{"compound": "InGa4NAs4", "space_group": "Cm", "system": "Vac_As^0 (site 4 of 4), cell size N_atoms = 30", "method": "HISS", "computed highest occupied to lowest unoccupied eigenvalue gap [eV]": 0.151, "net μ_spin per cell [μB]": 1, "largest atomic spin magnetic moment [μB]": 0.061}
{"compound": "TiV2NbO8 (titanium vanadium niobium oxide)", "space_group": "Cmm2", "system": "W_Nb, 1 out of 4", "method": "r2SCAN", "DOS within ~0.4 eV of EF [states/eV per atom]": 0.260, "spin polarisation near the Fermi level [%]": 99.32, "net μ_spin per cell [μB]": 13, "largest atomic spin magnetic moment [μB]": 1.501}
{"compound": "intermetallic YHfIr2", "space_group": "P4/mmm", "system": "(110) face, 6.8 Å thick film", "method": "r2SCAN", "surface energy [J m⁻²]": 1.7}
{"compound": "ordered Rb0.5K0.5HI2", "space_group": "I422", "method": "PBEsol", "electron band mass [m₀]": 0.29}
{"compound": "Ni8CuSn2Sb", "space_group": "Cm", "system": "neutral Cu vacancy, 48-atom cell, from the pure elements", "method": "SOGGA11", "remark": "doubtful: it includes the strain energy of another functional's geometry", "energy of formation [eV]": -0.3}
{"compound": "intermetallic NbV6Mo2", "system": "thin film exposing the (001) face, slab thickness of about 9 Å, indexed in the ordered cell, V atoms nearest the surface replaced with Ta", "method": "SG4", "DOS within ~0.2 eV of EF [states/eV per atom]": 1.315}
{"compound": "K3SiTe3", "space_group": "C2/m", "system": "Sb_Si, 1 out of 4", "method": "HSE06", "computed widest gap in the density of states around EF [eV]": 1.212, "computed highest occupied to lowest unoccupied eigenvalue gap [eV]": 0.000}
{"compound": "Zr2AuGe2 (zirconium gold germanide)", "space_group": "P4/mbm", "system": "(100) face, 3.4 Å thick film", "method": "r²SCAN+SOC", "work function φ [eV]": 4.7}
{"compound": "intermetallic RuPtAl4", "space_group": "R-3m", "system": "(11-20) face, 6.2 Å thick film", "method": "AM05", "DOS within ~0.2 eV of EF [states/eV per atom]": 0.499}
{"compound": "MgZn3O4", "space_group": "I4/mmm", "system": "neutral Mg vacancy, 40-atom cell", "method": "PBEsol", "remark": "doubtful", "net μ_spin per cell [μB]": 0.118, "largest atomic spin magnetic moment [μB]": 0.013}
{"compound": "γ-gallium monoselenide", "space_group": "R3m", "system": "Mo_Se (site 2 of 2), 1 out of 14", "method": "PBEsol+DMFT", "largest long-lived d-shell local moment in the paramagnetic state [μB]": 2.838, "largest unscreened (instantaneous) d-shell local moment [μB]": 3.130}
{"compound": "ordered Sr0.5Ca0.5WO4", "space_group": "P2", "method": "PBEsol", "electron band mass [m₀]": 2.35}